The band of the bend of SiH bonded to three Si (2 modes per cell) at the reacting site before the step Si-H* + Si(nPr)(OMe)3 → Si-Si(nPr)(OMe)2* + MeOH on H–Si(100)(2×1) with one Si–H bond per dimer atom (simulation cell of 1.2 nm²) was studied in DFT (PBEsol) (remark: not checked against measurements), where its infrared intensity (per cell, field normal to the surface) equals 0.2 km/mol.

Within r2SCAN+rVV10, the band of the antisymmetric deformation of CH3 bonded to O (6 modes per cell) at the reacting site after the step O-H* + Hf(OMe)4 → O-Hf(OMe)3* + MeOH on α-cristobalite SiO2(101) surface with 4.9 single silanol groups per nm² (simulation cell of 1.6 nm²) (remark: not checked against measurements; the product may have lower forms) is found to have an infrared intensity (per cell, field normal to the surface) of 8.6 km/mol.

Within r2SCAN+rVV10, the band of the N-H stretch of weakly hydrogen-bonded NH bonded to two Si (one mode per cell) at the reacting site after the step N-H* + MoF6 → N-MoF5* + HF on (0001) face of beta-Si3N4 carrying 6.0 NH2 sites and 6.0 NH sites per nm² (simulation cell of 1.5 nm²) (remark: not checked against measurements; the product may have lower forms) is found to have an infrared intensity (per cell, field normal to the surface) of 17 km/mol.